Calculated properties

HCl-covered hydroxylated α-Al2O3(0001) (bridging OH 15.3 nm⁻², HCl 4.4 nm⁻²), periodic surface cell, 1.37 nm² in area / HSE06//r2SCAN+rVV10 / valence band maximum of the slab's upper half relative to vacuum: -8.92 eV / lowest unoccupied state in the upper half of the slab, referenced to the vacuum level: -1.86 eV
OH-terminated a-SiO2 (rearranged) after substitution of F for 4.1 OH per nm², periodic surface cell, 1.45 nm² in area / HSE06//r2SCAN+rVV10 (remark: a rebuilt layer, which a real surface needn't reach; one patch of a glass that a learned potential made) / valence band maximum of the slab's upper half relative to vacuum: -10.06 eV / lowest unoccupied state in the upper half of the slab, referenced to the vacuum level: -1.75 eV
hydroxylated monoclinic HfO2(001) surface bearing 7.6 bridging OH/nm², after 0.9 OH/nm² were substituted by Cl, periodic surface cell, 1.05 nm² in area / HSE06//r2SCAN+rVV10 / valence band maximum of the slab's upper half relative to vacuum: -7.79 eV / lowest unoccupied state in the upper half of the slab, referenced to the vacuum level: -2.20 eV
β-Si3N4(0001) with 6.0 F and 6.0 NH per nm², 1.50 nm² cell / r2SCAN+rVV10 / valence band maximum of the slab's upper half relative to vacuum: -6.26 eV / lowest unoccupied state in the upper half of the slab, referenced to the vacuum level: -0.93 eV
OH-terminated a-InGaZnO4 with 6.9 HF/nm² adsorbed (rearranged structure), periodic surface cell, 1.16 nm² in area / HSE06//r2SCAN+rVV10 (remark: a rebuilt layer, which a real surface needn't reach; one patch of a glass that a learned potential made) / valence band maximum of the slab's upper half relative to vacuum: -7.95 eV / lowest unoccupied state in the upper half of the slab, referenced to the vacuum level: -4.36 eV
rearranged bare (010)-oriented beta-Ga2O3 surface that has adsorbed 5.1 × 10¹⁴ HBr molecules/cm², periodic surface cell, 1.37 nm² in area / r2SCAN+rVV10 (remark: a rebuilt layer, which a real surface needn't reach) / valence band maximum of the slab's upper half relative to vacuum: -7.31 eV / lowest unoccupied state in the upper half of the slab, referenced to the vacuum level: -3.88 eV
fluorinated wurtzite ZnO(0001) (5.6 bridging F/nm²) after adsorption of 0.9 HF/nm², periodic surface cell, 1.08 nm² in area / HSE06//r2SCAN+rVV10 (remark: a rebuilt layer, which a real surface needn't reach; the polar slab has an unscreened field) / valence band maximum of the slab's upper half relative to vacuum: -7.42 eV / lowest unoccupied state in the upper half of the slab, referenced to the vacuum level: -4.49 eV
Ge(100)-p(2×2) + 4.7 HBr/nm², adsorbed on the bare buckled-dimer surface, periodic surface cell, 1.28 nm² in area / r2SCAN+rVV10 (remark: a rebuilt layer, which a real surface needn't reach; this method missed its lab check on level shifts) / valence band maximum of the slab's upper half relative to vacuum: -5.91 eV / lowest unoccupied state in the upper half of the slab, referenced to the vacuum level: -4.48 eV
AlN(10-10), with one NH2 on each top Al and one H on each top N, after replacing 4.3 NH2 per nm² by Cl, periodic surface cell, 0.93 nm² in area / HSE06//r2SCAN+rVV10 / valence band maximum of the slab's upper half relative to vacuum: -6.78 eV / lowest unoccupied state in the upper half of the slab, referenced to the vacuum level: -1.28 eV
Si(111)-Cl surface with 6.9 nm⁻² of additional adsorbed Cl on top of one Cl per top Si atom, periodic surface cell, 1.15 nm² in area / HSE06//r2SCAN+rVV10 (remark: a rebuilt layer, which a real surface needn't reach; r2SCAN+rVV10 missed its lab check on level shifts) / valence band maximum of the slab's upper half relative to vacuum: -6.52 eV / lowest unoccupied state in the upper half of the slab, referenced to the vacuum level: -4.85 eV
initially bare InP(110), after adsorbing 16.3 H per nm², 1.47 nm² cell / r2SCAN+rVV10 (remark: a rebuilt layer, which a real surface needn't reach; this method missed its lab check on level shifts) / valence band maximum of the slab's upper half relative to vacuum: -4.39 eV / lowest unoccupied state in the upper half of the slab, referenced to the vacuum level: -2.28 eV
initially bare rutile TiO2(110) surface at HF coverage of 5.2 nm⁻², periodic surface cell, 1.15 nm² in area / r2SCAN+rVV10 (remark: a rebuilt layer, which a real surface needn't reach; sensitive to the slab's thickness) / valence band maximum of the slab's upper half relative to vacuum: -7.36 eV / lowest unoccupied state in the upper half of the slab, referenced to the vacuum level: -4.98 eV
initially bare bixbyite In2O3(111), after replacing 3.4 O per nm² by S, periodic surface cell, 1.78 nm² in area / HSE06//r2SCAN+rVV10 / valence band maximum of the slab's upper half relative to vacuum: -7.20 eV / lowest unoccupied state in the upper half of the slab, referenced to the vacuum level: -5.27 eV
hydroxylated MgO(111) surface (13.1 bridging OH per nm²) after substitution of 13.1 OH per nm² with Cl, periodic surface cell, 0.92 nm² in area / HSE06//r2SCAN+rVV10 (remark: a rebuilt layer, which a real surface needn't reach) / valence band maximum of the slab's upper half relative to vacuum: -8.21 eV
Si0.5Ge0.5(100)-(2×1) with one Cl per dimer atom, after F substitution of 4.9 Cl per nm², periodic surface cell, 1.23 nm² in area / r2SCAN+rVV10 (remark: a rebuilt layer, which a real surface needn't reach; one random arrangement of the alloy; this method missed its lab check on level shifts) / valence band maximum of the slab's upper half relative to vacuum: -6.04 eV / lowest unoccupied state in the upper half of the slab, referenced to the vacuum level: -5.57 eV
hydroxylated rutile SnO2(110), with 4.7 terminal OH and 4.7 bridging OH per nm², after adsorbing 0.8 HCl per nm², periodic surface cell, 1.29 nm² in area / HSE06//r2SCAN+rVV10 (remark: sensitive to the slab's thickness) / valence band maximum of the slab's upper half relative to vacuum: -8.35 eV / lowest unoccupied state in the upper half of the slab, referenced to the vacuum level: -5.04 eV
GaN(0001) surface with 3/4 ML OH and 1/4 ML H2O atop Ga, after substitution of Cl for 5.7 OH per nm², periodic surface cell, 1.05 nm² in area / r2SCAN+rVV10 (remark: a rebuilt layer, which a real surface needn't reach; the polar slab has an unscreened field; the starting surface has a lower form) / valence band maximum of the slab's upper half relative to vacuum: -7.09 eV / lowest unoccupied state in the upper half of the slab, referenced to the vacuum level: -3.87 eV